Computed values

We ran HSE06 on r2SCAN geometries on an O atom (bonded to 2 In and 2 Ga; 3.30 Å from the defect) at interstitial H (charge -1; as a hydroxyl; nearest metals In at 2.4 Å, In at 2.6 Å, In at 2.6 Å, Ga at 2.7 Å and In at 3.0 Å) in a-InGaZnO (In:Ga:Zn = 5:1:3) (remark: such values missed their lab check; a learned potential made the glass; the structure isn't a minimum in HSE06; it may ionize in a larger cell; metals trap two of the electrons, and in HSE06 such forms are almost never as stable as charge +1) and found that its ¹⁷O quadrupolar coupling constant C_Q is -2.38 MHz.
We ran r2SCAN+rVV10 on P replacing Sb in orthorhombic antimony triselenide [Pnma, orthorhombic] (at the 4c position, 6 × Se at ⟨d⟩ = 2.95 Å) and found that its shortest P–Se bond length, q = +2 is 2.28 Å, its off-center distance of the P dopant, charge state +2 is 0.91 Å, its shortest P–Se bond length, q = -2 is 2.30 Å and its off-center distance of the P dopant, charge state -2 is 1.28 Å.
We ran optB88-vdW//r2SCAN+rVV10 on the reaction Si-H* + Mo(NMe2)4 → Si-Mo(NMe2)3* + HNMe2 (Mo(NMe2)4 = tetrakis(dimethylamido)molybdenum) on Si(100)-2×1:H, with a single H on every dimer atom (1.18 nm² supercell) (remark: not checked against measurements) and found that its overall energy change of reaction from isolated reactants to isolated products is -0.62 eV.
We ran r2SCAN+rVV10 on Mg adatom on a free-standing InSe monolayer containing a single top-layer Se vacancy (remark: not checked against measurements; a trap on the path costs more to leave; from below, a trap on the path costs more to leave; leaving the opening costs more) and found that its permeation barrier through the sheet from the upper side, relative to the adsorption site where the atom lands is 0.80 eV and its ΔE‡ for upward passage through the sheet, relative to the landing site on the lower face is 0.86 eV.
We ran HSE06 ΔSCF on r2SCAN geometries on a Ga atom (neighbours O at 1.83, 1.86 and 1.88 Å; H at 1.57 Å; nearest metal In at 3.05 Å; 1.57 Å from the defect) at an O vacancy holding one H (charge -1; as H on metal; the missing O was bonded to 1 In, 1 Ga and 1 Zn; nearest metals In at 1.7 Å, In at 2.0 Å, In at 2.3 Å, Zn at 2.3 Å and Zn at 3.7 Å) in a-InGaZnO (In:Ga:Zn = 5:1:6) (remark: not checked against measurements; a learned potential made the glass; the structure isn't a minimum in HSE06; metals trap two of the electrons, and in HSE06 such forms are almost never as stable as charge +1; without the cell's charged background, about 0.2 eV higher per unit of positive charge) and found that its Ga 2p core-level shift (CLS) from the mean Ga binding energy in the pristine film is -0.01 eV.
We ran r2SCAN + T-matrix and Boltzmann transport on Cu on Al's site in zinc-blende AlP [F-43m] (charge -2, no free-carrier scattering) (remark: this method missed its lab check on dopants that give free carriers; the defect's scattering is probably a little low) and found that its threshold defect concentration (10% decrease in lattice thermal conductivity κ_lat, 300 K) is 5.8e+18 per cm³ and its threshold defect concentration (50% decrease in lattice thermal conductivity κ_lat, 300 K) is 8.8e+19 per cm³.
We ran CCSD(T)//PBE0-D3(BJ) on the gas-phase reaction MgCp2(C2H4) → MgCp2 + C2H4 (remark: not checked against measurements; a ligand is only loosely held) and found that its bond dissociation enthalpy at 298 K is 5.1 kJ/mol.
We ran detailed balance with unit sticking on r2SCAN+rVV10//rev-vdW-DF2 on SiH2Br2 adsorbed on the Mo(110) surface (remark: the same calculation in rev-vdW-DF2 missed its lab check on binding energies; some starts fell apart, so it may be short-lived) and found that its log10(kd/s⁻¹) for desorption at 200 °C is -15.3, its log10(kd/s⁻¹) for desorption at 300 °C is -9.8 and its log10(kd/s⁻¹) for desorption at 400 °C is -5.9.
When an O atom (bonded to 1 In, 1 Ga and 1 Zn; 3.05 Å from the defect) at interstitial H (charge +1; as a hydroxyl; nearest metals In at 2.6 Å, In at 2.8 Å, In at 2.9 Å, In at 3.0 Å and Ga at 3.1 Å) in a-InGaZnO (In:Ga:Zn = 2:2:1) is calculated with r2SCAN (remark: not checked against measurements; a learned potential made the glass; without the cell's charged background, about 0.2 eV higher per unit of positive charge; with the core hole its sign may differ), the initial-state O 1s core-level binding energy shift relative to the O average in the defect-free film is 0.20 eV and the initial-state oxygen 1s core-electron binding energy minus that of the same atom without the defect is 0.15 eV.
We ran scalar-relativistic r2SCAN on a free pair of neutral cobalt and yttrium atoms (spin-polarized (unrestricted), lowest state found) and found that its expectation value of S² at a separation of 0.25 Å is 0.00, its expectation value of S² at a separation of 0.3 Å is 2.01, its expectation value of S² at a separation of 0.35 Å is 2.02, its expectation value of S² at a separation of 0.4 Å is 2.01, its expectation value of S² at a separation of 0.45 Å is 2.01 and its expectation value of S² at a separation of 0.5 Å is 2.09.
When the recoil ejection of O from the surface of bare α-MoO3(010) (outward normal impulse on an outermost oxygen atom bound to 1 surface molybdenum atom, 1.29 nm² simulation cell at 0 K) is calculated with RPBE on r2SCAN geometries (remark: not checked against measurements; may be a few % off, from the pseudopotentials), the ΔE for removal of neutral O to infinity (all atoms frozen) is 6.77 eV.
We ran RPBE//r2SCAN+rVV10 on the reaction In (adatom) + Ga (top layer) → In (top layer) + Ga (adatom) (an adatom's exchange into the top layer) on adsorbate-free GaN(11-20) (1.14 nm² surface cell) (remark: not checked against measurements; its electronic state is in doubt) and found that its Ea is 2.05 eV and its activation energy for the back reaction is 0.82 eV.
When an adsorbed layer of CH3O on Si-terminated NbSi2(10-12) (surface cell area 1.53 nm²) is calculated with r2SCAN+rVV10//rev-vdW-DF2 (remark: not checked against measurements), the average formation energy ΔE_form per adsorbed species at 0.7 adsorbates/nm², with gaseous CH4, H2O and H2 as references is -0.29 eV, the average formation energy ΔE_form per adsorbed species at 2.6 adsorbates/nm², with gaseous CH4, H2O and H2 as references is -0.20 eV and the average formation energy ΔE_form per adsorbed species at 3.9 adsorbates/nm², with gaseous CH4, H2O and H2 as references is -0.13 eV.
We ran HSE06 on interstitial Au in alpha-quartz SiO2 [P3221] (net spin 1 μB at charge 0 and 0 μB at charge -1, in a metastable form at charge 0) (remark: one charge is never the lowest (negative U); such barriers missed their lab check, and real ones can be far lower) and found that its Marcus-theory energy barrier to hole capture, initial charge -1 is 1.24 eV.
We ran RPBE//rev-vdW-DF2 on NHCHCHN adsorbed on the Al/Ni-terminated NiAl(110) surface (remark: the same calculation in rev-vdW-DF2 missed its lab check) and found that its formation energy relative to NH3(g), CH4(g) and H2(g) is 3.93 eV.
When a parallel bilayer of MoSe2 on WSe2 in AbA AbA stacking (stacking sequence read from the bottom up, capital letters denote anions, lattice-matched by strain) is calculated with HSE06-D3(BJ) on r2SCAN+rVV10 geometries (remark: not checked against measurements; sensitive to the layer spacing, which this method didn't relax), the ΔE relative to AbA BcB stacking is 139.33 meV per unit cell.
When Hf0.5Zr0.5O2:(Y,Nb) in the polar Pca2₁ phase, on 12.5% and 12.5% of cation sites respectively (σ = 0, single SQS configuration, Hf12Zr12Y4Nb4O64) is calculated with r2SCAN+rVV10, the effective coordination of Y atoms is 6.7, the average bond distance of Y to its bonded neighbors is 2.257 Å, the effective coordination of Hf atoms is 6.7, the average bond distance of Hf to its bonded neighbors is 2.133 Å, the effective coordination of Zr atoms is 6.7 and the average bond distance of Zr to its bonded neighbors is 2.145 Å.
When germanium (space group Fd-3m) substitutionally doped with phosphorus to 2.0×10²⁰ atoms/cm³ (0.463 atomic percent) (periodic dopants in the neutral charge state, undoped r2SCAN lattice vectors, spin-orbit effects omitted, bottom of the conduction band taken at L) is calculated with LAK on r2SCAN geometries (remark: not checked against measurements; the sampled k-points may miss some valleys), the height of the Fermi level above the conduction band bottom is 0.183 eV.
When gaseous LaBr3 (name: lanthanum tribromide) is calculated with PBE0-D3(BJ)//ωB97X-D3(BJ) (remark: not checked against measurements), the adiabatic ionisation potential (AIP) is 9.31 eV, the EA_v is 1.54 eV, the adiabatic EA is 1.65 eV and the VDE (anion) is 1.75 eV.
When an As dangling bond (back-bonds to one As, one Ga and one In) near Al2O3 on In0.5Ga0.5As(001) with an As-terminated surface (1.3 Å into the In0.5Ga0.5As from interface 1, the upper As-terminated (001) face of In0.5Ga0.5As against Al2O3, total charge 0, reaction: As-H + H2O → As-OH + H2) is calculated with HSE06 (remark: one path at one site in one model; an end point may not be fully relaxed; more than one step, with one saddle converged; not checked against measurements), the transition-state energy relative to the isolated neutral passivated site and gas-phase H2O is 1.54 eV.
We ran r2SCAN ΔSCF on r2SCAN+rVV10 geometries on an F atom (bonded to C, and to Al of the surface) of intact adsorbed octafluorocyclobutane on bare α-Al2O3(0001) (coverage 0.73 per nm²) (remark: not checked against measurements) and found that its initial-state term of ΔEB(F 1s) relative to F attached to C in C4F8 gas is 1.57 eV.
We ran CCSD(T)//ωB97X-D3(BJ) on the gas-phase EI fragmentation pathway GaF(OH)2 + e⁻ → Ga(OH)2 + F⁺ + 2e⁻ (remark: not checked against measurements) and found that its thermochemical threshold at 0 K is 22.77 eV.
When La on Sr's site in tetragonal SrTiO3 [I4/mcm] (charge +1) is calculated with r2SCAN (remark: such values missed their lab check, which had only other elements), the initial-state chemical shift of the Ti 2p binding energy with respect to the defect-free host, averaged over 3 atoms located 3.4 Å from the center of the defect is -0.03 eV and the initial-state chemical shift of the Sr 3d binding energy with respect to the defect-free host, averaged over 6 atoms located 3.9 Å from the center of the defect is -0.07 eV.
When the (102)[010] symmetric tilt grain boundary in θ-CuAl2 is calculated with r2SCAN (remark: may include another fault beside the boundary), the nearest-neighbor Al-Al distance (shortest) is 2.63 Å, the nearest-neighbour Al–Cu spacing (minimum) is 2.42 Å and the nearest-neighbor Cu-Cu distance (shortest) is 2.40 Å.